DFT results

- monoclinic Cu2CdGeTe3Se in Cm: HSE06 theoretical smallest direct gap 0.73 eV, density 5.85 g/cm3, formation energy with respect to competing phases 10 meV/atom
- monoclinic Sc6CN2(20-1) slab in C2/m: the study of adsorption in HSE06 (starting from r2SCAN's structures) H adsorption energy (HSE06) -1.39 eV, N adsorption energy (HSE06) -2.30 eV, E_ads(H) − E_ads(N) (HSE06) 0.90 eV
- orthorhombic Ca2Zn5Si(041) slab in Cmcm: r2SCAN surface energy 1.01 J m⁻²
- tetragonal Ba2SnO4 in P4/mmm: r2SCAN B_0 115 GPa
- tetragonal Cd2SbBr in I-42d: r2SCAN+rVV10 theoretical band gap 0.85 eV
- hexagonal TaSe(10-11) slab in P-6m2: RPBE energy of adsorption of CO (GGA-RPBE) -2.109 eV
- orthorhombic ScGe2 in Cmcm: PBEsol magnetic moment per atom 0.00 μ_B/atom
- monoclinic SrCa3Hf4O12(010) slab in Pm: r2SCAN+rVV10 (remark: from the mean of two faces 1.8 eV apart) E_vac − E_CBM (semilocal DFT) 0.50 eV, VBM depth below vacuum (semi-local functional) 5.47 eV
- tetragonal BeZnSi2As4 in I-42m: HSE06 theoretical smallest direct gap 1.32 eV, theoretical electronic band gap E_g with SOC included 1.05 eV, density 4.44 g/cm3, formation energy with respect to competing phases 31 meV/atom
- rhombohedral Sb8Te9(01-15) slab in R-3m: r2SCAN+rVV10 (remark: perhaps lowered by a distortion) surface energy 0.42 J m⁻²
- orthorhombic Co2RuSn3 in Pmma: r2SCAN largest atom-resolved magnetic moment 1.47 μB, μ_0M_s 0.00 T, magnitude of the spin polarization at the Fermi level 0.00 %, lowest energy among non-FM spin configurations, referenced to FM -41 meV per magnetic atom
- tetragonal HfCu2Al5 in I4/mmm: r2SCAN density 6.17 g/cm3, formation energy with respect to competing phases 24 meV/atom, cohesive energy of the solid 4.35 eV per atom, Fermi-level density of states 0.25 per eV per atom
- VMo2C2 in R-3m, interstitial Li: r2SCAN interstitial lithium binding energy -3.43 eV, insertion voltage for a single Li atom -3.43 V, partial atomic volume of a single added Li atom 9.7 Å³, ΔM_tot of the cell on adding one Li atom 0.00 μB
- tetragonal Nb3B2 in P4/mbm: r2SCAN, for its lowest face surface energy 2.95 J m⁻², electron work function 4.20 eV [measured: work function 3.37 eV (298 K)]
- cubic TlPaO3 in Pm-3m: r2SCAN G 61 GPa, Young modulus 161 GPa
- rhombohedral Sc2SnTe4 in R-3m: r2SCAN magnetic moment per atom 0.00 μ_B/atom
- Y3AlO6 in Cmc21: G0W0@r2SCAN, before the exciton theoretical QP gap E_g (G₀W₀, no e–h interaction) 6.74 eV
- trigonal Mg2Al2Po5 in P-3m1: HSE06 theoretical smallest direct gap 0.28 eV
- cubic MgHfCo4(110) slab in F-43m: r2SCAN surface energy 2.25 J m⁻²
- triclinic ScV2O6 in P1: r2SCAN+U formation energy from the elements -2.80 eV per atom
- CoSn2 in I4/mcm, (312) surface: r2SCAN work function Φ 4.38 eV
- orthorhombic BaSn2O5 in Cmce: derived from a search for surface states (r2SCAN) (remark: the crystal distorts in a learned potential) semi-local surface gap normalised to the bulk value, E_g,surf/E_g,bulk 99 %
- rhombohedral CaSn(BO3)2 in R-3: a calculation of effective masses (r2SCAN on HSE06's structure, without spin-orbit coupling) lightest principal electron mass 0.58 m0, m*_e along the heaviest axis 1.24 m0, electron DOS mass 0.72 m0, CB to CB+1 separation ΔE at the CBM k-point 2.81 eV, minimum energy separation to the next conduction band for states near the CBM 2.68 eV, abs(E_c↑ − E_c↓) 0.00 eV
- AgIrS2 in R-3m: DD-r2SCANH with spin-orbit coupling smallest vertical gap relative to the band gap E_g, both from DD-r2SCANH 0.26 eV